Calculated properties

At the rev-vdW-DF2 level, an ordered monolayer of the carboxylic acid C8H8O2 (R-COOH → RCOO* + ½ H2, R = benzyl) on clean Al(111) (3.63 molecules per nm², 1 per cell) (remark: not checked against measurements) shows a WF of the uncoated surface of 4.25 eV.
At the optB88-vdW on rev-vdW-DF2 geometries level, an ordered monolayer of the carboxylic acid C12H22O2 (R-COOH → RCOO* + ½ H2, R = undec-10-enyl) on bare TiN(100) surface (4.48 molecules per nm², 2 per cell) (remark: not checked against measurements; noisy by about 0.05 eV) shows a WF of the uncoated surface of 3.19 eV.
According to optB88-vdW on rev-vdW-DF2 geometries, an ordered monolayer of the phosphonic acid C12H27O3P (R-PO(OH)2 → RPO3H* + H*, R = dodecyl, H* on a surface anion) on bare RuO₂(110) surface (3.4 molecules per nm², 2 per cell) (remark: not checked against measurements; r2SCAN+rVV10's magnetism here may be an artefact; noisy by about 0.05 eV) has a WF of the uncoated surface of 5.76 eV.
At the BEEF-vdW on rev-vdW-DF2 geometries level, an ordered monolayer of the alkyne C8H6 (R-C≡CH → RCC* + ½ H2, R = phenyl) on bare Ir(111) (5.24 molecules per nm², 2 per cell) (remark: not checked against measurements) shows a WF of the uncoated surface of 5.71 eV.
At the rev-vdW-DF2 level, an ordered monolayer of the thiol C10H5F17S (R-SH → RS* + ½ H2, R = 1H,1H,2H,2H-perfluorodecyl) on clean tetragonal W₂N(001) with the β-Mo₂N structure (3.64 molecules per nm², 2 per cell) (remark: not checked against measurements) shows a WF of the uncoated surface of 4.23 eV.
According to BEEF-vdW on rev-vdW-DF2 geometries, an ordered monolayer of the phosphonic acid C18H39O3P (R-PO(OH)2 → RPO3H* + ½ H2, R = octadecyl) on clean Ti(0001) (3.37 molecules per nm², 1 per cell) (remark: not checked against measurements; r2SCAN+rVV10's magnetism here may be an artefact) has a WF of the uncoated surface of 4.53 eV.
At the optB88-vdW on rev-vdW-DF2 geometries level, an ordered monolayer of the thiol C18H38S (R-SH → RS* + ½ H2, R = octadecyl) on bare Cu(110) (5.58 molecules per nm², 1 per cell) (remark: not checked against measurements; noisy by about 0.05 eV) shows a WF of the uncoated surface of 4.77 eV.
According to BEEF-vdW on rev-vdW-DF2 geometries, an ordered monolayer of the carboxylic acid C19H38O2 (R-COOH → RCOO* + ½ H2, R = octadecyl) on bare θ-TaN(0001), ending in Ta (5.38 molecules per nm², 2 per cell) (remark: not checked against measurements) has a WF of the uncoated surface of 5.25 eV.
At the optB88-vdW on rev-vdW-DF2 geometries level, an ordered monolayer of the sulfonic acid C6H6O3S (R-SO3H → RSO3* + ½ H2, R = phenyl) on bare Rh(111) (4.02 molecules per nm², 2 per cell) (remark: not checked against measurements; noisy by about 0.05 eV) shows a WF of the uncoated surface of 5.45 eV.
According to optB88-vdW on rev-vdW-DF2 geometries, an ordered monolayer of the carboxylic acid C13H26O2 (R-COOH → RCOO* + ½ H2, R = dodecyl) on bare ZrN(100) surface (3.82 molecules per nm², 2 per cell) (remark: not checked against measurements; noisy by about 0.05 eV) has a WF of the uncoated surface of 2.70 eV.